First-principles data

tetragonal (P42/nmc) HfO2 with Ba on 6.25% of the cation sites and compensating vacancies on 3.12% of the O sites, stress-free, one quasi-random Hf30Ba2O62 cell; HSE06 hybrid DFT (remark: not checked against measurements; the tetragonal cell is distorted, and is tetragonal only on average); shortest edge of the pseudocubic cell 5.110 Å; middle edge of the pseudocubic cell 5.135 Å; longest edge of the pseudocubic cell 5.203 Å
antipolar orthorhombic (Pbca) ZrO2 with Al on 6.25% of the cation sites and compensating vacancies on 1.56% of the O sites, clamped to the polar phase's (111) plane at 0% biaxial strain, in its own lowest orientation, one quasi-random Zr30Al2O63 cell; DFT-LDA (remark: not checked against measurements); shortest edge of the pseudocubic cell 4.999 Å; middle edge of the pseudocubic cell 5.028 Å; longest edge of the pseudocubic cell 5.180 Å
Y-doped tetragonal (P42/nmc) HfO₂ with Y on 6.25% of cation sites and compensating vacancies on 1.56% of O sites, coherent with the (001) plane of the polar phase at +3% biaxial strain, in its own most stable orientation, one SQS supercell (Hf₃₀Y₂O₆₃); DFT-LDA (remark: not checked against measurements; the tetragonal cell is distorted, and is tetragonal only on average); shortest edge of the pseudocubic cell 5.002 Å; middle edge of the pseudocubic cell 5.142 Å; longest edge of the pseudocubic cell 5.350 Å
antipolar orthorhombic (Pbca) HfO₂ where Y occupies 6.25% of the cation sites and the O sublattice has 1.56% compensating and 3.12% uncompensated vacancies, fully relaxed, single Hf₃₀Y₂O₆₁ SQS; r2SCAN meta-GGA (remark: not checked against measurements); shortest edge of the pseudocubic cell 5.038 Å; middle edge of the pseudocubic cell 5.064 Å; longest edge of the pseudocubic cell 5.245 Å
m-phase Hf₀.₅Zr₀.₅O₂ (P21/c) with a silicon content of 6.25% of all cations, coherent with the (001) plane of the polar phase at +2% biaxial strain, in its own most stable orientation, one SQS supercell (Hf₁₅Zr₁₅Si₂O₆₄); GGA-PBEsol (remark: not checked against measurements); shortest edge of the pseudocubic cell 5.103 Å; middle edge of the pseudocubic cell 5.118 Å; longest edge of the pseudocubic cell 5.388 Å
Ti-doped polar orthorhombic ZrO₂ (Pca2₁) with Ti on 6.25% of cation sites, coherent with the (001) plane of the polar phase at +2% biaxial strain, in its own most stable orientation, one SQS supercell (Zr₃₀Ti₂O₆₄); r2SCAN meta-GGA (remark: not checked against measurements); shortest edge of the pseudocubic cell 5.006 Å; middle edge of the pseudocubic cell 5.154 Å; longest edge of the pseudocubic cell 5.394 Å
polar Pca2₁ phase of Hf₀.₅Zr₀.₅O₂ with 6.25 cat.% Al and compensating vacancies on 1.56% of O sites, coherent with the (001) plane of the polar phase at -3% biaxial strain, in its own most stable orientation, one SQS supercell (Hf₁₅Zr₁₅Al₂O₆₃); r²SCAN+rVV10 (remark: not checked against measurements); shortest edge of the pseudocubic cell 4.868 Å; middle edge of the pseudocubic cell 5.083 Å; longest edge of the pseudocubic cell 5.296 Å
nonpolar orthorhombic Pbcn polymorph of HfO₂ at an Yb cation fraction of 6.25% and a compensating O-vacancy site fraction of 1.56%, fully relaxed, single Hf₃₀Yb₂O₆₃ SQS; r²SCAN+rVV10 (remark: not checked against measurements); shortest edge of the pseudocubic cell 4.966 Å; middle edge of the pseudocubic cell 5.185 Å; longest edge of the pseudocubic cell 5.618 Å